Calculated properties

Q: What does HSE12s give for a neutral vacant Sn site in a sheet of Cu2SnCl6 (36 atoms per supercell)?
A: The electron affinity is 5.4 eV.

Q: What does mBEEF give for PbClI(100) (space group P4/nmm, No. 129) (11.8 Å thick layer)?
A: The electron affinity is 4.1 eV.

Q: What does PBEsol give for SrAg2Te2(11-20) (space group P-3m1, No. 164) (6.9 Å thick layer)?
A: The electron affinity is 3.0 eV.

Task: estimate the HSEsol result for AcZnAsO(100) (space group P4/nmm, No. 129) (8.3 Å thick layer).
Answer: electron affinity 2.3 eV